| formula | system | functional | remark | isotropic 1H hyperfine splitting constant of the atom bearing the most spin density, in the 0 charge state [MHz] |
|---|---|---|---|---|
| near-interface H_i at the GaN(0001)/pseudomorphic Al$_{0.25}$Ga$_{0.75}$N interface | 5.0 Å into the Al0.25Ga0.75N from interface 1, the Ga face, (0001), of GaN against Al0.25Ga0.75N, bonded to 1 N at charge +1, bonded to 1 Al + 2 Ga at charge -1 | DFT-HSE06 | one site in one model; this method missed its lab check | 1182.4 |